With dielectric-dependent PBE0, we obtain for the a-Hf0.8Zr0.2O2/4H-SiC interface (remark: a learned potential made the glass) a computed insulator band gap of 6.07 eV. With a dielectric-dependent hybrid + spin-orbit coupling, we obtain for the interface of LaSc0.5Ga0.5O3 with Na0.5K0.5SbO3, strained to GdScO3 (001) an Ev(first layer) - Ev(second layer) of 0.567 eV, a computed Eg(first layer) of 6.58 eV and a computed Eg(second layer) of 2.19 eV. Calculations on TaSi2 (10-10)/HgCdO2 (100) with r2SCAN+rVV10 (remark: this method failed a lab check: work of separation) yield an interfacial work of separation of 3.25 J m⁻². With r2SCAN+rVV10 with HSE06 band edges, we obtain for Cs2S3 (110) with an ErAs (100) overlayer (remark: this method failed a lab check: a barrier's change between two metals on one substrate; 4f levels left out) a φBn of 1.26 eV and a φBp of 1.16 eV. With r2SCAN+rVV10 with HSE06 band edges, we obtain for C2/m NbAs2(10-1) on R-3m CaCN2(01-12) (remark: this method failed a lab check: a barrier's change between two metals on one substrate) a φBn of 3.28 eV and a φBp of 1.57 eV. With r2SCAN+rVV10, we obtain for hexagonal BN (0001)/ZnGeP2 (110) an interfacial work of separation of 0.269 J m⁻², a minimum interfacial distance of 3.30 Å and an interface dipole of -0.264 eV. Calculations on Fm-3m CaO(100) on F-43m CdSe(110) with r2SCAN+rVV10 yield an interfacial work of separation of 0.436 J m⁻², a minimum interfacial distance of 2.28 Å and an interface dipole of -1.53 eV. Calculations on MgAl2Se4/SnSe2 bilayer with r2SCAN+rVV10 with HSE06 band edges (remark: unreliable, as it has next to no gap; this method failed a lab check: barrier for holes) yield an Ev(bottom layer) - Ev(top layer) of -0.935 eV. With r2SCAN+rVV10, we obtain for cubic TaN (100)/Cu2ZnSiS4 (110) (remark: this method failed a lab check: work of separation) an interfacial work of separation of 0.964 J m⁻². Calculations on the Au (111)/SrMoO4 (112) (scheelite type) interface with r2SCAN+rVV10 (remark: this method failed a lab check: a work of adhesion's change between two substrates) yield an interfacial work of separation of 0.530 J m⁻², an effective work of adhesion min(W_sep, 2γ_metal) of 0.535 J m⁻² and a wetting angle θ of 124 deg. Calculations on MoSeTe on WS2 with HSE06 with r2SCAN's spin-orbit shift yield a computed Eg(bottom layer) of 2.04 eV and a computed Eg(top layer) of 1.59 eV. Calculations on monolayer antimonene in contact with Cu (110) with r2SCAN+rVV10 yield an ideal work of separation (unrelaxed) of 1.21 J m⁻², a monolayer–substrate separation of 2.39 Å, a work function Φ of the contact of 4.49 eV and a vacuum-level shift ΔE_vac upon sheet adsorption of -0.382 eV. With r2SCAN+rVV10 with HSE06 band edges, we obtain for InGaP2 (001) [zincblende (100)] with a ZrTe2 (0001) overlayer, fit 2 (remark: this method failed a lab check: a barrier's change between two metals on one substrate) a φBn of 1.63 eV and a φBp of 0.151 eV. With r2SCAN+rVV10 with HSE06 band edges, we obtain for YNbO4 (010) with a Bi3Se4 (0001) overlayer (remark: this method failed a lab check: a barrier's change between two metals on one substrate) a φBn of 1.59 eV and a φBp of 3.59 eV. With r2SCAN with HSE06 band edges, we obtain for SnTa/a-ZrO2 (remark: a learned potential made the glass; doubtful) a φBp of 3.60 eV. Calculations on the Mo (110)/ZrN (110) (rock salt type) interface with r2SCAN+rVV10 yield an interfacial work of separation of 3.87 J m⁻², an effective work of adhesion min(W_sep, 2γ_metal) of 3.87 J m⁻², a wetting angle θ of 81.6 deg and an equilibrium interfacial distance d0 of 2.14 Å. With HSE06 + spin-orbit coupling, we obtain for GaAs/GaAs0.875Sb0.125 on GaAs(001) an Ec(second layer) - Ec(first layer) of -0.0328 eV, an Ev(first layer) - Ev(second layer) of -0.215 eV, a computed Eg(first layer) of 1.30 eV and a computed Eg(second layer) of 1.06 eV. With DFT (r2SCAN), we obtain for delta-dinickel silicide a magnetic moment per atom of 0.00 Bohr magnetons per atom. Calculations on GaPO4 (10-12)/Sr4As2O (001) with r2SCAN+rVV10 yield an interfacial work of separation of 1.86 J m⁻², a minimum interfacial distance of 2.35 Å and an interface dipole of 3.03 eV. With r2SCAN+rVV10 with HSE06 band edges, we obtain for P21/c SrNb2O6(011) on Fd-3m Ge(100), fit 2 an Ev(film) - Ev(substrate) of -3.35 eV and an Ec(film) - Ec(substrate) of 0.489 eV. With r2SCAN+rVV10 with HSE06 band edges, we obtain for P2/c MgWO4(010) on P42/mnm TiO2(100) an Ev(film) - Ev(substrate) of 0.0104 eV and an Ec(film) - Ec(substrate) of 1.45 eV. Calculations on P4/mmm TaRu(110) on I-42d AgGaS2(110) with r2SCAN+rVV10 (remark: this method failed a lab check: work of separation) yield an interfacial work of separation of 2.40 J m⁻². With DFT (r2SCAN), we obtain for HfGe2 on top of InGaAs2 (001) an interface energy per unit area of -0.227 J m⁻². Calculations on Im-3m Mo(110) on Pm-3m RbCaF3(110), fit 2 with r2SCAN+rVV10 (remark: this method failed a lab check: work of separation) yield an interfacial work of separation of 0.951 J m⁻².